First-principles data

low-density a-InGaZnO4 (5.24 g/cm³) with interstitial H, q = -1, H–In = 1.85 and 2.12 Å, nearest O at 2.62 Å from H by DFT (r2SCAN) (remark: a learned potential made the glass; this method's wavenumbers just missed their lab check) -> wavenumber of the stiffest harmonic H mode 1427 1/cm, QTAIM charge of H -0.45 e
an O vacancy holding one H in amorphous In-Ga-Zn oxide (In:Ga:Zn = 1:3:6), charge -1, with H bonded to Ga at 1.57 Å, Zn at 1.75 Å, and 2.31 Å from the nearest O by DFT (r2SCAN) (remark: a learned potential made the glass; this method's wavenumbers just missed their lab check) -> wavenumber of the stiffest harmonic H mode 2054 1/cm, QTAIM charge of H -0.45 e
interstitial H in amorphous In-Ga-Zn-O with an In:Ga:Zn atomic ratio of 2:1:1, q = -1, H–In = 1.90 and 1.98 Å, nearest O at 2.52 Å from H by DFT (r2SCAN) (remark: a learned potential made the glass; this method's wavenumbers just missed their lab check) -> wavenumber of the stiffest harmonic H mode 1237 1/cm, QTAIM charge of H -0.41 e
one H sitting in an O vacancy of amorphous Ga-Zn oxide having Ga:Zn = 5:1, q = +1, H–Ga = 1.58 and 2.06 Å, nearest O at 2.42 Å from H by DFT (r2SCAN) (remark: a learned potential made the glass; this method's wavenumbers just missed their lab check) -> wavenumber of the stiffest harmonic H mode 1826 1/cm, QTAIM charge of H -0.45 e